We ran HSE06 on the complex formed by an O vacancy and Hf-site Sc in m-HfO2 (charge +2, spin 1/2, on the O site with 3 Hf at a mean 2.08 Å, about C1 symmetry, nucleus: Hf with 6 O at 2.02 to 2.22 Å, 3.61 Å from the atom with the most spin) (remark: the isotropic part lacks core polarization) and found that its isotropic hyperfine coupling constant of ¹⁷⁷Hf is -2.94 MHz and its axial part (A∥ − A_iso)/2 of the ¹⁷⁷Hf hyperfine tensor is 0.22 MHz.